Computed values

compound; system; method; SiCl displacement along the outward normal at t = 124.09 fs [angstrom]
Si(111), with one H on each top Si atom, then modified (added HCl: 0.9 per nm²); recoil ejection of SiCl from the surface, kick along the outward normal to the group SiCl as a whole, which has 3 Si-Si bonds to the surface and whose Si lies 2.24 Å below the highest atom, 1.15 nm² cell at 0 K, one trajectory after a recoil of 9.623 eV; r²SCAN molecular dynamics; 3.52